tetragonal Ag2CuSiTe4 (I-42m) was studied in HSE, where its formation energy from the elements equals -0.14 eV atom⁻¹.
Within HSE06+BSE, rhombohedral SrLa2SnO6 (R-3) (-4.5% uniaxial strain along [11-20]) (remark: doubtful) is found to have a binding energy E_b of the lowest-energy direct exciton of 0.682 eV, a lowest optically allowed excitonic transition energy of 5.332 eV and a n_BSE(589 nm) of 2.095.
Within AFQMC, orthorhombic potassium nitrite (Imm2) is found to have a cohesive energy E_c of 3.728 eV atom⁻¹.
cubic Ca6ZrSe8 (Fm-3m) (at 4 GPa) was studied in vdW-DF3-opt1, where its calculated band-gap energy equals 1.34 eV.